According to r2SCAN+rVV10, trigonal PtAuBi₂ (P-3m1, no. 164) has an energy of formation of -0.16 eV/atom.

At the r2SCAN+rVV10 level, trigonal HfSnCl₆ (P-31c, no. 163) shows an energy of formation of -1.80 eV/atom.

According to r²SCAN, tetragonal BaTiSeS₂ (P4/mmm, no. 123) has an energy of formation of -1.81 eV/atom.

At the r2SCAN+U level, orthorhombic BaLa₂Cr₂TiO₉ (Cmmm, no. 65) shows an energy of formation of -3.25 eV/atom.

At the r²SCAN level, tetragonal Ni₂PdSe₂ (I4/mmm, no. 139) shows an energy of formation of -0.28 eV/atom.

According to r2SCAN+rVV10, C16H9MnO6 (P-1) has an energy of formation of -0.34 eV/atom.

At the r2SCAN+rVV10 level, triclinic C₁₄H₁₅ClN₂O (P-1, no. 2) shows an energy of formation of -0.18 eV/atom.

According to r²SCAN, orthorhombic VAuZn (Cmcm, no. 63) has an energy of formation of -0.19 eV/atom.

According to r²SCAN, orthorhombic La₃Mg₃Al₈ (Immm, no. 71) has an energy of formation of -0.38 eV/atom.

According to r2SCAN+rVV10, LaEuSe2 (R-3m) has an energy of formation of -2.30 eV/atom.

According to r2SCAN+rVV10, La3Au2Sb3 (P63/mmc) has an energy of formation of -1.22 eV/atom.

According to r²SCAN, monoclinic BaSr₄Pd (C2/c, no. 15) has an energy of formation of -0.24 eV/atom.

According to r²SCAN, orthorhombic Y₃MgAl (Cmcm, no. 63) has an energy of formation of -0.24 eV/atom.

At the r2SCAN+rVV10 level, Cs8BeZr6Br20 (Fm-3m) shows an energy of formation of -1.77 eV/atom.

At the r2SCAN+rVV10 level, monoclinic PdAu₂Bi₆ (P2₁/c, no. 14) shows an energy of formation of -0.01 eV/atom.

At the r²SCAN level, rhombohedral Ba₂Pd₆ZnB (R-3m, no. 166) shows an energy of formation of -0.54 eV/atom.